Compound & System & Method & Remark & Hf 4f7/2 core ionization energy (relative to the vacuum level of the surface with no adsorbate, calibrated using one experimental peak) [eV] \\
\hline
bare monoclinic HfO2(001) & surface Hf atom (bonded to 5 O and H; 0.9 Å below the adsorbate-free surface's top heavy atom) beside reacted trisilylamine (split into H8NSi3 (on Hf and O) and H (on Hf)), coverage 0.95 per nm² & HSE06 ΔSCF on r²SCAN+rVV10 geometries & its lab check passed, but had no case like this; the surface is metastable, as it has a lower form; its calibration, in a metal, may not carry over; other products may be lower; less sure for a transition metal in a compound & 21.83 \\